optB88-vdW predicts that Cu6Ca2P5 [I4/mmm, No. 139] (-1.6% biaxial strain in the (001) plane) has a density of states within about 0.4 eV of the Fermi energy of 0.207 states/eV per atom.
r2SCAN meta-GGA gives Cr2Mo3HfN6 [P3m1, No. 156] a density of states within about 0.4 eV of the Fermi energy of 0.555 states/eV per atom.
r²SCAN+D3(BJ) predicts that ZrW3S8 [P-6m2, No. 187] (on the lattice of W3VS8) has a density of states within about 0.4 eV of the Fermi energy of 0.125 states/eV per atom.
r2SCAN meta-GGA gives SnPTe3 [P-1] a density of states within about 0.4 eV of the Fermi energy of 0.347 states/eV per atom and a total energy with respect to the P21/m-ordered phase of 8.251 meV per atom.
vdW-DF-cx predicts that α-AlTi3C2 (-3% biaxial strain in the (11-20) plane) has a density of states within about 0.4 eV of the Fermi energy of 0.314 states/eV per atom, a strain-induced change in total energy of 28.73 meV per atom and a half-trace of the in-plane stress tensor (compression negative) of -12.74 GPa.
SOGGA predicts that W2Nb4Si3Ge [Amm2, No. 38] has a density of states within about 0.4 eV of the Fermi energy of 0.608 states/eV per atom.
r2SCAN meta-GGA gives V5B6 [Cmmm, No. 65] (+1.2% biaxial strain in the (001) plane) a density of states within about 0.4 eV of the Fermi energy of 0.364 states/eV per atom, a strain-induced change in total energy of 5.149 meV per atom and a half-trace of the in-plane stress tensor (compression negative) of 7.843 GPa.
r2SCAN meta-GGA gives Zr8C4O [P-4m2, No. 115] (+1.5% biaxial strain in the (001) plane, other dimensions held) a density of states within about 0.4 eV of the Fermi energy of 0.495 states/eV per atom, a strain-induced change in total energy of 9.346 meV per atom and a half-trace of the in-plane stress tensor (compression negative) of 6.140 GPa.
r2SCAN meta-GGA gives GaZnCo2 [I4/mmm, No. 139] a density of states within about 0.4 eV of the Fermi energy of 0.495 states/eV per atom and a maximum local spin moment of 1.573 μB.
DFT (PBEsol) gives CoZrSi [Pnma, No. 62] (+1.5% biaxial strain in the (100) plane) a density of states within about 0.4 eV of the Fermi energy of 0.731 states/eV per atom, a strain-induced change in total energy of 7.184 meV per atom and a half-trace of the in-plane stress tensor (compression negative) of 5.145 GPa.
vdW-DF gives TiZr2Hf2Se10 [R3m, No. 160] a density of states within about 0.4 eV of the Fermi energy of 0.472 states/eV per atom.
DFT (PBEsol) predicts that Sn3Li2GeTe6 [C2/m, No. 12] has a density of states within about 0.4 eV of the Fermi energy of 0.343 states/eV per atom.